Simulation summary

| crystal | space group | case | functional | remark | result |
|---|---|---|---|---|---|
| wet-etch step in which aqueous OH⁻ breaks the In-P bond of the InP cluster model In(OH)2(H2O)-PH2 | - | 1 M etchant, no further explicit water, hydrolysis | LC-ωPBE-D3(BJ)/SMD//B3LYP-D4 | this method missed its lab check; in ωB97M-V/SMD it lies below a neighboring minimum, so is no barrier from that side; includes the metal's uptake of water; the metal may hold too few waters; with so few waters the separated reactants lie too high, so the etchant seems too reactive | ΔG of TS2 vs. separated reactants (H transfer, 25 °C) 15.2 kJ/mol |
| cubic Y2O3 | Ia-3 | Ca-for-Y substitution next to a H interstitial (Ca(Y)–H(i)), charge -1, spin 1/2, on the Y site with 6 O at a mean 2.28 Å, about C1 symmetry, nucleus: O with 4 Y at 2.24 to 2.34 Å and 1 H at 2.54 Å, 2.54 Å from the atom with the most spin, mean of 2 alike | DD-PBE0 on HSE06 geometries | this charge is never the stable one | ¹⁷O isotropic hyperfine coupling constant -11.5 MHz; electron–nuclear dipolar coupling constant T for ¹⁷O (A∥ = A_iso + 2T) -6.73 MHz; ¹⁷O NQCC -0.83 MHz; spin density integrated over the atom's Voronoi cell 0.037 electrons |
| HfO2 in the orthorhombic Pbcn structure with 6.25% La on the cation sublattice and 1.56% charge-compensating vacancies on the O sublattice | - | polar-phase (001) in-plane lattice, ε∥ = -3%, this phase in its lowest-energy epitaxial orientation, single quasirandom Hf30La2O63 supercell | PBEsol | not checked against measurements | energy relative to the polar orthorhombic Pca2_1 film 15.7 meV per formula unit |
| the aqueous cleavage of the In-O bond of In(OH)2(H2O)-OIn(OH)2(H2O) (a cluster model of In2O3) by acetic acid | - | 3 further explicit waters, etchant at 1 mol/L, a path on which the metal first binds the new group | ωB97M-V/C-PCM//B3LYP-D4 | this method missed its lab check; the change with temperature is unreliable; the metal has fewer neighbors than in many solids, so may react far more easily than its film; the metal may hold too few waters; ωB97M-V's barriers on metals are below measured ones; forms with a further bridge, which can be much lower, were left out | base-10 logarithm of the per-bond Eyring rate in s⁻¹ at 80 °C and an etchant concentration of 1 mol L⁻¹ 6.8 |
| amorphous indium gallium zinc oxide with an atomic ratio of In:Ga:Zn = 10:1:1 | - | O atom (bonded to 3 In at 2.01 to 2.07 Å), quenched sample no. 7, free of defects | LAK on r²SCAN geometries | such values missed their lab check; a learned potential made the glass | ¹⁷O quadrupolar coupling constant C_Q 5.06 MHz |
| bare GaN(10-10) | - | ordered monolayer of the phosphonic acid C10H6F17O3P (R-PO(OH)2 → RPO3H* + H*, R = 1H,1H,2H,2H-perfluorodecyl, H* on a surface anion) | rev-vdW-DF2 | not checked against measurements; a small difference, which magnifies errors; at one density or more, protons moved, so the layer isn't quite the equation's product | reaction energy per additional molecule as coverage goes from 2.03 to 2.43 nm⁻² (negative if favourable) -5.1 eV; reaction energy per additional molecule as coverage goes from 2.43 to 3.04 nm⁻² (negative if favourable) -6.4 eV |
| otherwise clean GaSb(110) | - | reaction Ga(C2H5)2* → GaC2H5* + H* + C2H4(g) (β-hydride elimination; the group's β H atom goes to a surface Ga atom that is three or more bonds from its site) at two bonded surface atoms (Ga-H and Sb-Ga(C2H5)2), 1.58 nm² cell | r²SCAN+rVV10 | - | d(H–Ga) at the TS (bond formed) 2.00 Å; d(C–H) at the TS (bond cleaved) 1.67 Å; TS bond length of the shorter of the two Ga–C bonds that are cleaved 2.11 Å; TS bond length of the longer of the two Ga–C bonds that are cleaved 2.39 Å; lower bound on the imaginary frequency of the transition state 731 1/cm |
| amorphous indium gallium zinc oxide with an atomic ratio of In:Ga:Zn = 1:2:1 | - | Zn atom (neighbours O at 1.94, 2.03 and 2.05 Å; H at 1.64 Å; nearest metal Ga at 3.15 Å; 1.64 Å from the defect) at interstitial H (charge -1; as H on metal; nearest metals Zn at 1.6 Å, Ga at 1.9 Å, Ga at 3.0 Å, Ga at 3.1 Å and Ga at 3.2 Å) | HSE06 on r²SCAN geometries | such values missed their lab check; a learned potential made the glass; usually not the lowest form at this charge | electric quadrupole interaction constant C_Q(⁶⁷Zn) 11.5 MHz; electric-field-gradient (EFG) asymmetry η 0.37 |
| Ni2Al3 | P-3m1 | P trapped at a vacancy of Al, the lowest of the inequivalent Al sites | PBEsol on rescaled r²SCAN geometries | not checked against measurements; includes the vacancy's move to another kind of site | common logarithm of the vacancy content per matrix atom that puts half of the P in P–vacancy complexes at 100 °C -47.9; common logarithm of the vacancy content per matrix atom that puts half of the P in P–vacancy complexes at 400 °C -26.9; common logarithm of the vacancy content per matrix atom that puts half of the P in P–vacancy complexes at 800 °C -17.0 |
| pristine copper (110) substrate | - | C atom (in C6H5CoO; bonded to H, 2 C and Co; one of 3 alike) of the adsorbed product of the step CoCp(CO)2 → Co(C5H5)(CO)* + CO*, at a coverage of 0.93/nm² | RPBE ΔSCF on r²SCAN+rVV10 geometries | not checked against measurements; the product may have lower forms | core-level C 1s binding-energy shift (relative to C bonded to H, 2 C and Co in gaseous CoCp(CO)2, after adding the adsorbate-free surface's work function) -1.97 eV |
| zinc-blende GaAs | F-43m | interstitial C, net spin 2 μB at charge 0 and 1 μB at charge -1 | HSE06 | the spin is unsure; one vibration describes it poorly; such barriers missed their lab check, and real ones can be far lower | classical electron-capture energy barrier from the crossing of the configuration-coordinate curves, initial charge 0 0.02 eV; Eb (Marcus), electron capture, q = 0 0.01 eV |
| pristine (110) facet of W | - | ordered monolayer of the phosphonic acid C11H26NO3P (R-PO(OH)2 → RPO3H* + ½ H2, R = 11-aminoundecyl), coverage 3.54 molecules nm⁻², 1 per surface cell | rev-vdW-DF2 | this kind of calculation missed its lab check; such tilts were far too large | tail-group tilt (from surface normal) 51 deg |
| wurtzite AlN | P63mc | Mg on Al's site next to Zn on Al's site, charge +1, spin 3/2, about C1 symmetry, nucleus: N with 3 Al at 1.91 Å and 1 Mg at 2.25 Å, with the most spin | HSE06 | the ground state is unsure | p contribution to the site's PAW-sphere spin magnetisation 0.433 electrons |
| near-interface V_N, Si3N4 on the polar faces of Al0.25Ga0.75N | - | interface 1 (Si3N4 against metal-polar (0001) Al0.25Ga0.75N), 1.4 Å into Al0.25Ga0.75N, bonded to 4 Ga | TASK | one site in one model; the same calculation in HSE06 missed its lab check | effective correlation energy U_eff at charge state +2 -0.26 eV; effective correlation energy U_eff at charge state +1 2.86 eV; effective correlation energy U_eff at charge state 0 0.24 eV |
| amorphous HfO2 on amorphous Al2O3 | - | interstitial H (charge -1; 3.5 Å into the amorphous HfO2 from the interface; nearest its centre are H at 0.0 Å, Hf at 1.9 Å and Hf at 2.0 Å) in a stack | PBEsol on HSE06 geometries | atoms' shifts narrowly missed their lab check; one small model of the interface; includes a wider rearrangement of the stack | initial-state contribution to the defect-induced O 1s binding-energy shift of an atom 2.6 Å from the defect's center 0.04 eV; initial-state contribution to the defect-induced O 1s binding-energy shift of an atom 2.8 Å from the defect's center -0.09 eV; initial-state contribution to the defect-induced Hf 4f binding-energy shift of an atom 3.2 Å from the defect's center -0.09 eV; initial-state contribution to the defect-induced O 1s binding-energy shift of an atom 3.2 Å from the defect's center -0.04 eV; initial-state contribution to the defect-induced Hf 4f binding-energy shift of an atom 3.3 Å from the defect's center -0.11 eV; initial-state contribution to the defect-induced O 1s binding-energy shift of an atom 3.3 Å from the defect's center -0.08 eV |
| CH3OH(ads) → CH3(ads) + OH(ads) on Rh(111) at an acac precoverage of 1.3 nm⁻² | - | 1.57 nm² cell, acac: acetylacetonate | RPBE//rev-vdW-DF2 | the clean surface's cell may differ in width | change in apparent activation energy relative to the clean surface, both measured from the gas phase 0.05 eV |
| gaseous NbMe2 | - | name: dimethylniobium | binary-encounter-Bethe (BEB) theory on G0W0 levels//ωB97X-D3(BJ) | not checked against measurements | total EI cross section (50 eV) 13.8 Å²; total EI cross section (70 eV) 14.0 Å²; total EI cross section (100 eV) 13.2 Å²; total EI cross section (200 eV) 10.1 Å²; total EI cross section (500 eV) 5.76 Å²; total EI cross section (1000 eV) 3.46 Å² |
| GeCl4 + PH3 → GeCl3PH2 + HCl (gas-phase protonolysis) | - | - | transition-state theory with Eckart tunneling on PBE0-D3(BJ)//ωB97X-D3(BJ) | the same calculation in ωB97M-V missed its lab check on rates | log10 of the bimolecular rate constant in cm³/(molecule·s) at 100 °C (high-pressure limit) -30.5; log10 of the bimolecular rate constant in cm³/(molecule·s) at 200 °C (high-pressure limit) -26.7; log10 of the bimolecular rate constant in cm³/(molecule·s) at 300 °C (high-pressure limit) -24.3; log10 of the bimolecular rate constant in cm³/(molecule·s) at 400 °C (high-pressure limit) -22.5 |
| interstitial Cl in a stack of amorphous Al2O3 between Ru(0001) electrodes | - | 2.0 Å from the electrode's outer plane at interface 1, 10.5×10¹³ per cm² | LAK | one site in one model; only its sign was checked against measurements | electron barrier shift (positive for an increase in effective work function) 0.01 eV |
| aqueous equilibrium [VO(C2HO4)(OH)(H2O)2]⁺ + C2H2O4 ⇌ [VO(C2HO4)(C2H2O4)(OH)(H2O)2]⁺ | - | ligand, in any protonation state: oxalate | PBE0-D3(BJ)/SMD//B3LYP-D4 with no outer waters | not checked against measurements, and ωB97M-V/SMD's mean absolute error on binding constants is 9.3 log units | log K at 25 °C -4.3 |
| gallium phosphide GaP | - | Y-for-Ga substitution (YGa), ground-state configuration in each charge state | r2SCAN | not checked against measurements | one third of the trace of the isotropic elastic dipole tensor, Tr(P)/3, in the 0 charge state (positive if the defect expands the lattice) 10.9 eV |
| tantalum carbide TaC | Fm-3m | sheared along [1-10] on (110), cell otherwise free to relax | r2SCAN | past the first instability in r2SCAN | min. phonon freq. (10.5% shear strain, small-supercell q-points, excl. Γ acoustic modes, imaginary if < 0) -1.63 THz; min. phonon freq. (17.5% shear strain, small-supercell q-points, excl. Γ acoustic modes, imaginary if < 0) -4.32 THz |
| 4H-SiC(0001) surface functionalized with one OH at each top-layer Si site | - | C atom (in CHF2; bonded to H and 2 F, and to O of the surface) of reacted CF2 (turned into CHF2 (with H from the slab, on O)), at a coverage of 1.02/nm² | HSE06 ΔSCF on r²SCAN+rVV10 geometries | an idealized termination; other products may be lower | C 1s binding energy (referenced to the vacuum level of the adsorbate-free surface, calibrated to one measured line) 295.97 eV; ΔEB(C 1s) relative to the substrate line 8.12 eV |
| the reaction C2H5* → CH3CH* + H* on Al-terminated D023-ZrAl3(110) | - | - | rev-vdW-DF2 | this method missed its lab check | energy barrier for the surface reaction from the adsorbed initial state 1.24 eV |